Simulation summary

RPBE on r²SCAN geometries run on Sb_Ru in a-Ru50Ta50, averaged over sites (remark: the same calculation in r2SCAN missed its lab check; a learned potential made the glass; only 1 site gave a value; sites were chosen for an easy hop of the host's atom) finished: activation energy of the vacancy hop relative to Ru's own (barrier difference less binding) = -0.71 eV
DFT-HSE06 run on MgO (space group Fm-3m), Rh on Mg's site, charge +2, spin 1/2, about D4h symmetry finished: net spin on all the Mg atoms = 0.01 electrons, net spin on all the O atoms = 0.27 electrons, net spin on all the Rh atoms = 0.73 electrons
DD-r²SCAN run on ordered Hf0.5Zr0.5O2 (space group No. 7), Mg_{Hf}-H_{i}, μ_tot(q = 0) = 1 μB, μ_tot(q = -1) = 0 μB, q = -1 in a metastable atomic configuration (remark: one charge is never the lowest (negative U); the host also self-traps holes; from an extrapolated curve; such barriers missed their lab check, and real ones can be far lower) finished: classical capture barrier from the configuration-coordinate curves (hole capture at charge -1) = 0.00 eV, Marcus capture barrier (hole capture at charge -1) = 0.00 eV
DFT-PBEsol run on θ-TaN (space group P-6m2), C migration by the vacancy mechanism, path: the lowest for long-range travel within one plane, on N's site, paired with a vacancy of N (remark: a rival form or path lies close; a doubtful electronic state; not checked against measurements) finished: migration volume (positive if pressure raises the barrier) = 2.0 Å³, slope of the migration barrier with tensile biaxial strain in the (001) plane = -183 meV/%, slope of the migration barrier with tensile strain under uniaxial stress along [100] (minimum over orientations) = -131 meV/%, slope of the migration barrier with tensile strain under uniaxial stress along [100] (maximum over orientations) = 5 meV/%
HSE06-D3(BJ)//r²SCAN+rVV10 run on adsorbate-free InP(110), reaction MeOH → OMe* + H* (dissociative adsorption), periodic surface cell, 1.47 nm² (remark: r2SCAN+rVV10 missed its lab check on barriers) finished: activation barrier (from the adsorbed state) = 1.55 eV, transition-state energy (relative to the separated reactants) = 0.57 eV, reverse barrier = 0.98 eV
LAK on r²SCAN geometries run on amorphous In-Ga oxide (In:Ga = 3:1), O atom (of a hydroxyl; neighbours In at 2.14 Å (which has 6 O), In at 2.24 Å (6 O); H at 0.982 Å; 0.98 Å from the defect) at interstitial H (charge -1; as a hydroxyl; nearest metals In at 2.6 Å, In at 2.6 Å, In at 2.7 Å, In at 2.7 Å and In at 3.1 Å) (remark: such values missed their lab check; a learned potential made the glass; metals trap two of the electrons, and in HSE06 such forms are almost never as stable as charge +1; includes a lasting rearrangement of the glass) finished: quadrupole coupling C_Q of ¹⁷O = 5.81 MHz, field-gradient asymmetry η = 0.85
transition-state theory on RPBE//r²SCAN+rVV10 run on (101) surface of α-cristobalite SiO2 at a coverage of 4.9 NH2 nm⁻², reaction N-H* + GaMe3 → N-GaMe2* + CH4 (first ligand exchange), slab area 1.63 nm² per cell (remark: r2SCAN+rVV10 missed its lab check on barriers; the surface is metastable, as it has a lower form) finished: log10 of the rate constant of crossing the barrier in s⁻¹ (from the adsorbed state, 300 °C) = 1.2
DFT-r2SCAN run on TiSi (space group No. 62), bound He–vacancy pair, with the vacancy on the Ti site,, He adjacent to 7 Si and 6 Ti finished: shortest He-Si distance = 2.52 Å, shortest He-Ti distance = 3.22 Å, distance of He from the nearest ideal Ti site (a vacated one) = 0.01 Å
r²SCAN+rVV10//rev-vdW-DF2 run on reaction Mo((CH3)3CN)2(N(CH3)2)2* → Mo(CH3C(CH2)(CH3)N)((CH3)3CN)(N(CH3)2)2* + H* on Si-terminated tetragonal MoSi2(112) precovered with 4.8 CH3 per nm², cell cross-section 1.65 nm^2 (remark: the same calculation in rev-vdW-DF2 missed its lab check on clean surfaces' barriers; the surface itself rearranges; the layer rearranges into a higher form than its reference, and a lower one may exist) finished: activation barrier from the adsorbed reactant = 2.04 eV, energy of the transition state relative to the gas-phase reactant = 1.37 eV
RPBE on r²SCAN geometries run on WC (space group No. 187), Fe diffusion via vacancies, replacing tungsten, with a tungsten-site vacancy as its partner finished: magnetic moment of Fe (in the lowest state) = 0.93 μB
LAK on r²SCAN geometries run on 4H-SiC (P63mc) doped with 7.6×10²⁰ cm⁻³ S (1.56% of the C sublattice), neutral dopants in a periodic supercell, hexagonal site with 4 Si neighbours, lattice fixed at the undoped host's r2SCAN values, site symmetry m, without spin-orbit coupling (remark: not checked against measurements; another form is close in energy, and other methods may prefer it) finished: theoretical mean energy of the impurity band in the gap (above the valence band edge) = 2.23 eV, theoretical bottom of the impurity band in the gap (above the valence band edge) = 1.95 eV, theoretical top of the impurity band in the gap (above the valence band edge) = 2.35 eV, filling of the impurity band in the gap = 100 %, share on S of the impurity band in the gap = 2 %, share on S's neighbors of the impurity band in the gap = 25 %
ωB97X-D3(BJ) run on prereaction complex for gas-phase formation of Ti(NH2)2Cl2 and HCl from Ti(NH2)Cl3 and NH3 by protonolysis, 2S+1 = 1 finished: H-Cl distance (bond that the reaction forms) = 2.98 Å, H-Cl Mayer bond order (bond that the reaction forms) = 0.00
r²SCAN+rVV10 run on a single Ti adatom on Ta(110) under 3% of biaxial compression (remark: functionals disagree on its spin) finished: distance to the nearest Ta atom (at the easiest hop's saddle) = 2.61 Å, height above the clean surface's outermost atom (at the easiest hop's saddle) = 2.08 Å, Bader charge (at the easiest hop's saddle) = 0.59 e, magnitude of its Hirshfeld spin moment (at the easiest hop's saddle) = 1.69 μB
harmonic transition-state theory on RPBE//rev-vdW-DF2 run on Ni(PF3)4* dissociation into Ni(PF3)3* and PF3* on the Al/Ni-terminated NiAl(110) surface finished: log10 of the reaction probability per collision from the gas (300 °C) = -18.1
transition-state theory with Eckart tunneling on ωB97M-V//ωB97X-D3(BJ) (ωB97X-V for some structures) run on the gas-phase ligand exchange MoCp(CO)2(NO) + Al(CH3)3 → Mo(CH3)(CO)2(NO) + Al(CH3)2Cp (remark: not checked against measurements) finished: log10 of the rate constant in cm³ molecule⁻¹ s⁻¹ (100 °C, high-pressure limit) = -42.9, log10 of the rate constant in cm³ molecule⁻¹ s⁻¹ (200 °C, high-pressure limit) = -37.1, log10 of the rate constant in cm³ molecule⁻¹ s⁻¹ (300 °C, high-pressure limit) = -33.3, log10 of the rate constant in cm³ molecule⁻¹ s⁻¹ (400 °C, high-pressure limit) = -30.6
transition-state theory on HSE06-D3(BJ)//r²SCAN+rVV10 run on 2×2 adatom structure of clean Ge(111), reaction SiH3Cl(g) → SiH2Cl* + H* (dissociative adsorption; SiH2Cl goes to the Ge rest atom and H to the Ge adatom) at an adatom and the nearest rest atom (bare Ge and bare Ge), periodic surface cell, 1.66 nm² (remark: r2SCAN+rVV10 missed its lab check on barriers) finished: log10 of the rate of crossing the barrier in s⁻¹ (from the gas at 1 Torr, per free site, 300 °C) = -0.7, log10 of the rate of crossing the barrier in s⁻¹ (from the gas at 1 Torr, per free site, 400 °C) = -0.4, log10 of the rate of crossing the barrier in s⁻¹ (from the gas at 1 Torr, per free site, 500 °C) = -0.1, log10 of the rate constant of crossing the barrier in s⁻¹ (from the adsorbed state, 300 °C) = 5.3, log10 of the rate constant of crossing the barrier in s⁻¹ (from the adsorbed state, 400 °C) = 6.1, log10 of the rate constant of crossing the barrier in s⁻¹ (from the adsorbed state, 500 °C) = 6.7